- amorphous InGaZnO4, O atom (bonded to 2 In and 1 Ga; 3.40 Å from the defect) at an O vacancy holding one H (charge +1; as H on metal; the missing O was bonded to 1 In and 2 Ga; nearest metals Ga at 1.9 Å, Ga at 2.1 Å, In at 2.3 Å, Zn at 2.8 Å and Zn at 3.1 Å): r²SCAN (remark: not checked against measurements; a learned potential made the glass; includes a lasting rearrangement of the glass; without the cell's charged background, about 0.2 eV higher per unit of positive charge; with the core hole its sign may differ) initial-state O 1s core-level binding energy shift relative to the O average in the defect-free film -0.21 eV, initial-state contribution to the O 1s binding energy shift, referenced to the same atom with no defect present 0.38 eV